Simulation summary

At the HSE06 (partly with r2SCAN force constants) + T-matrix and Boltzmann transport level, a fluorine dopant on an oxygen site (F_O) in monoclinic hafnium dioxide (space group P2_1/c) (threefold O site, charge -1, no free-carrier scattering, 1e20 defects/cm³) (remark: the same calculation in r2SCAN missed its lab check on dopants that give free carriers; the defect's scattering is probably a little low; the change in the bonds probably reaches beyond the atoms calculated; the host's anharmonic force constants fit less well than usual) shows a mean phonon-defect scattering rate from the force-constant change alone (1.5 THz) of 1.8 ns⁻¹, a mean phonon-defect scattering rate from the force-constant change alone (2 THz) of 6.3 ns⁻¹, a mean phonon-defect scattering rate from the force-constant change alone (3 THz) of 44 ns⁻¹, a mean phonon-defect scattering rate from the force-constant change alone (4 THz) of 68 ns⁻¹, a mean phonon-defect scattering rate from the force-constant change alone (6 THz) of 75 ns⁻¹ and a mean phonon-defect scattering rate from the force-constant change alone (8 THz) of 88 ns⁻¹.
At the DFT (r2SCAN) level, an interstitial oxygen atom (O_i) in palladium (space group Fm-3m) (most stable site, O next to 4 Pd) (remark: run without spin, though r2SCAN would give the crystal moments) shows a shortest O-Pd distance of 1.95 Å and a distance of O from the nearest ideal Pd site of 1.69 Å.
At the r2SCAN+rVV10 level, the reaction Ge-S + HF → Ge-F + H-S of one molecule with one Ge-S bond in amorphous-phase GeS2 (at one 2.27 Å bond picked as typical, with the attacked Ge bonded to 4 S, and the leaving S to 2 Ge at an angle of 82° to the bond, in the product) (remark: a learned potential made the glass) shows a Bader charge of the attacked Ge of 1.66 e, a Bader charge of the leaving S of -0.34 e, a Bader charge of the molecule's F of -0.75 e and a Bader charge of the transferred H of 0.03 e.
At the rev-vdW-DF2//r2SCAN+rVV10 level, the reaction Cl* + H* → HCl(g) (recombinative desorption) at the two atoms of one dimer (Si-Cl and Si-H) on otherwise clean Si(001)-2×1 under +3.0% in-plane strain (2.51 nm² cell) (remark: r2SCAN+rVV10 missed its lab check on barriers; a bare dimer is flat rather than buckled in some state; no saddle was found; on this stretched face a flat dimer may be lower) shows an activation barrier of 2.79 eV.
According to r2SCAN+rVV10, a full inhibitor layer of acetic acid (bound by AcOH + OH* → C2H3O2* + H2O) on Cu2O(100) with 5.6 bridging OH per nm² (a model of copper's native oxide) (1.43 nm² cell, 5.6 molecules per nm²) has a mean length of the O-Cu bonds to the surface of 1.87 Å, a mean Bader charge of a molecule's largest adsorbed fragment of -0.66 e and a change in the cell's dipole moment from the uninhibited surface (positive if its positive end points outward) of -0.19 e Å.
According to r2SCAN-D4//ωB97X-D3(BJ), the gas-phase dissociative electron attachment e⁻ + InMe2(nPr) → InMe2⁻ + nPr (remark: not checked against measurements) has a thermochemical threshold energy at 0 K of 1.06 eV.
According to B2GP-PLYP-D3(BJ)//ωB97X-D3(BJ), the gas-phase dissociative electron attachment e⁻ + SnMe3(SiH3) → SnMe2(SiH3)⁻ + CH3 (remark: not checked against measurements) has a thermochemical threshold energy at 0 K of 0.96 eV.
According to HISS, the hydrogen–boron complex (H_i–B_Si) in β-silicon nitride (space group P6_3/m) (net spin 1 μB at charge -1 and 0 μB at charge -2, in a metastable form at charge -1) (remark: it has rearranged away from the named sites; one charge is never the lowest (negative U); the pair isn't bound at some charges; this method missed its lab check) has a transition level above valence band (-1/-2) of 2.71 eV and a transition level below conduction band (-1/-2) of 3.92 eV.